Calculated properties

formula	symmetry	theory	G-modulus [GPa]	Young's modulus [GPa]	Poisson's coefficient ν	mass per unit volume [g/cm^3]	incompressibility K [GPa]	universal anisotropy index A^U
BaSrCuS3	Cmcm	r²SCAN+rVV10	14.9	39.2	0.32	4.24	34.5	6.3
YNi5Al7	Imm2	DFT-r2SCAN	92.4	227	0.23	5.30	141	0.19
YMgBi2	P4/nmm	r²SCAN+rVV10	27.0	69.3	0.28	7.98	53.0	0.27
Tm2Te5O13	P-1	r²SCAN+rVV10	35.3	86.3	0.22	6.70	49.7	0.89
Ti6GaSb2	P-62m	DFT-r2SCAN	57.9	150	0.29	6.13	117	0.39
YAgW2O8	P2/c	DFT-r2SCAN	36.5	98.3	0.35	7.52	94.1	2.0
TiTa3S6	P6322	DFT-r2SCAN	75.0	181	0.20	7.20	101	0.13
ordered Mg0.75Zn0.25Se	P-43m	r²SCAN+rVV10	19.2	51.5	0.34	3.75	54.4	1.1
Ti6Ga2C	P-62m	DFT-r2SCAN	99.8	243	0.22	5.48	144	0.16
Zr2Nb2Pd	I4/mmm	DFT-r2SCAN	46.6	126	0.35	8.27	144	0.05
AgNbF6	P-31c	DFT-r2SCAN	4.7	12.3	0.29	4.03	9.1	5.6
Sr2IrPt3Si4	P-4m2	DFT-r2SCAN	62.3	161	0.30	9.84	131	0.30